Compound  Space group  Case  lab value  Method  Remark  Result
Y3Ni2PdTl3  Cmcm  -  -  r²SCAN  -  theoretical density 9.20 g cm⁻³; energy above the convex hull of competing phases 52 meV/atom; cohesive energy 4.02 eV per atom; DOS(EF) 0.61 per eV per atom
LiPaO3(011) surface  Immm  -  -  r2SCAN+rVV10  -  surface energy γ 0.62 J m⁻²
Mn3Fe6Ga3Ge2  Cmcm  -  -  r²SCAN  -  ΔHf -0.05 eV per atom
Cs2Zn2O3  C2/m  -  -  the study of doping limits (r2SCAN, against HSE06's band edges)  -  upper limit of the Fermi level under n-type doping, measured down from the CBM -0.04 eV; p-type Fermi-level pinning energy above the valence-band maximum 0.41 eV
RhTaO4(010) surface  Cmmm  -  -  r²SCAN  -  work function Φ 5.53 eV
Cu2Te5I2  P-3m1  -  -  r2SCAN+rVV10  -  theoretical density 5.96 g cm⁻³; energy above the convex hull of competing phases 162 meV/atom; cohesive energy 2.59 eV per atom; DOS(EF) 0.57 per eV per atom
vacancy on a fourfold site neighboring Sc in HfO2 for Δμ(O) = −2.6 eV  -  -  -  VASP (HSE06 single points, Freysoldt)  -  E_rel (first electron) 1.26 eV; optical ionization energy of the first trapped electron 3.36 eV
CuAlTe2  P-42m  -  CuAlTe2 (chalcopyrite, I-42d): density = 5.5 g/cm³  r2SCAN+D4  -  theoretical density 5.39 g cm⁻³
NpO3  Pnma  -  -  r²SCAN  -  theoretical bandgap 1.60 eV
LiOH  P2_13  -  -  r²SCAN  -  theoretical lowest direct bandgap 5.64 eV
Zr2MoRh  Fm-3m  (110) surface  -  r2SCAN+rVV10  -  work function Φ 4.26 eV
TiSeS  P2_1/m  -  -  rev-vdW-DF2  -  volume 20.3 Å3/atom
CaUO4  R-3m  -  -  HSE06  -  theoretical lowest direct bandgap 4.13 eV
Cu4Zn2Sc2S7  P3m1  -  -  r²SCAN  -  theoretical bandgap 0.00 eV
CrVSe2Cl2  Pmm2  -  -  r2SCAN+rVV10  -  theoretical density 4.26 g cm⁻³; energy above the convex hull of competing phases 53 meV/atom; cohesive energy 3.99 eV per atom; DOS(EF) 0.23 per eV per atom
La2Si  I4/mcm  -  -  PBE  -  ΔHf -0.43 eV per atom
BaPtCd2  Cmcm  -  -  PBE  -  ΔHf -0.54 eV per atom
La3Mg(221) surface  Pm-3m  -  -  PBE  -  surface energy γ 0.81 J m⁻²
Al4Te3S3  Cm  phosphorus at the sulfur position (PS)  -  the study of a defect (r2SCAN+rVV10, against HSE06's band edges, with one trapped carrier's self-interaction removed)  -  E_f(defect) at EF = (EV + EC)/2 for the most favorable chemical potentials 0.57 eV
SiGe on SiGe at +2.2% strain, with Ga–Sb pairs  -  -  -  Ours   (PBE)  positive if it keeps its carrier in the second material  VB offset 0.486 eV; ΔEc -0.486 eV
Li3NpO5  Cmcm  -  -  r2SCAN+rVV10  -  volume 12.2 Å3/atom
Li4PtIn(20-21) surface  P6/mmm  -  -  r²SCAN  -  surface energy γ 0.76 J m⁻²
GdPt2  Fd-3m  -  -  PBEsol  -  ΔE(f → empty bands) in the Hubbard-I limit 7.9 eV
CuZn3Po4  P-43m  -  -  r2SCAN+rVV10  -  theoretical density 7.59 g cm⁻³; energy above the convex hull of competing phases 71 meV/atom; cohesive energy 2.51 eV per atom; DOS(EF) 0.42 per eV per atom
BaCa(OCN)4  I-4  -  -  r²SCAN  -  theoretical density 2.40 g cm⁻³; cohesive energy 5.82 eV per atom
WB3  C2/m  (310) surface  -  r²SCAN  -  surface energy γ 2.40 J m⁻²
V2ZnGaN  P3m1  -  -  a learned potential, on slabs that it relaxed and DFT didn't  -  weighted surface energy ⟨γ⟩ from the Wulff construction (slabs optimised with an ML potential, not with DFT) 1.51 J m⁻²; relative area of the predominant {hkl} family on the equilibrium crystal shape (ECS), from MLIP-optimized slabs without DFT reoptimization 37 %; Wulff shape flatness (MLIP-relaxed slabs, no DFT relaxation) 1.16; equilibrium crystal shape (ECS) elongation from MLFF-relaxed slabs without DFT relaxation 1; sphericity Ψ of the Wulff construction from slabs optimized with a machine-learned interatomic potential and not with DFT 0.88
defect chalcopyrite CdAl2S4  I-4  phosphorus at the sulfur position (PS)  -  r2SCAN, against HSE06's band edges  -  donor transition level below the conduction band minimum 2.54 eV; height of the impurity acceptor level above the valence-band edge 2.13 eV; depth of the defect's deepest level from the nearer band edge 1.80 eV
orthorhombic FeS2(110) surface  -  treated as non-magnetic  -  r²SCAN  may be polar  surface energy γ 1.46 J m⁻²
LaRuSi  P4/nmm  -  -  r²SCAN  -  theoretical density 6.87 g cm⁻³; energy above the convex hull of competing phases -32 meV/atom; cohesive energy 5.81 eV per atom; DOS(EF) 0.72 per eV per atom
SrSnAs2  I4/mcm  -  -  r2SCAN+rVV10  -  minimum swap energy ΔE_swap over pairs of unlike atoms 1.97 eV
4H-SiC, doped with 10^18.7 cm⁻³ Al, grown at 1600 °C with anion share 1 and 10^0 bar of hydrogen  -  -  -  VASP (PBEsol with hybrid band edges)  hydrogen from H2 or its compound with the anion, whichever gives it the lower chemical potential; in holes, at the solubility limit  log10 of the doping limit in cm⁻³ 17.01